{"compound": "Hf2ZrS2Se4", "space_group": "Cm, monoclinic", "system": "under 2 GPa pressure", "method": "PET-MAD-S 1.6+D3(BJ) (machine-learned potential)", "cell volume per atom [Å3/atom]": 23.0}